DFT results

Q: What does r2SCAN+rVV10 give for the ligand transfer F* + GeCl4 → Cl* + GeFCl3, which hands Cl to a top Ga atom (originally bonded to 3 F and 2 O) on fluorine-passivated β-Ga2O3(010) with 11.6 fluorine atoms per nm² (1.37 nm² cell) (remark: the ligand ends on another atom; the surface is metastable, as it has a lower form)?
A: The zero-point correction to the reaction energy (from the separated reactants to the separated products) is 0.00 eV.

Task: estimate the transition-state theory on r2SCAN+rVV10 (no better than guessing on published processes) result for the initial uptake of tricarbonyl(trimethylenemethane)ruthenium after the inhibitor bis(dimethylamino)dimethylsilane (100 Pa; a full layer wherever it stays) on bare Mo(110) vs. methylated a-SiO2 as a SiOCH model (2.8 nm⁻² Si-CH3, 1.4 nm⁻² OH) (precursor at 10 Pa) (remark: this method missed its lab check on sticking probabilities; first steps on ideal surfaces, not a film's selectivity; one patch of a glass that a learned potential made; the slab may have a lower form; this approach missed its lab check on selectivity; uptake on Mo(110) may be too high; uptake on SiOCH may be too high).
Answer: log10 of the uptake rate on Mo(110) over that on SiOCH (250 °C) 18.4 and log10 of the uptake rate on Mo(110) over that on SiOCH (350 °C) 15.6

Task: estimate the scalar-relativistic CCSD(T) result for a free pair of neutral zinc and gallium atoms (lowest electronic state found, head-on collision, by centre-of-mass energy) (remark: not checked against measurements).
Answer: distance of closest approach (at 1 eV) 2.011 Å, distance of closest approach (at 3 eV) 1.799 Å, distance of closest approach (at 10 eV) 1.521 Å, distance of closest approach (at 30 eV) 1.260 Å, distance of closest approach (at 100 eV) 1.003 Å and distance of closest approach (at 300 eV) 0.788 Å

Q: What does ωB97M-V//ωB97X-D3(BJ) give for gaseous HfI4 (name: hafnium tetraiodide)?
A: The Hf 5d share of the extra electron's orbital in the relaxed anion is 64 %, the I 5p share of the extra electron's orbital in the relaxed anion is 18 %, the Hf 6s share of the extra electron's orbital in the relaxed anion is 5 %, the share of the extra electron's orbital in the relaxed anion that lies outside the free atoms' occupied shells is 12 % and the root-mean-square radius of the extra electron's orbital in the relaxed anion is 1.9 Å.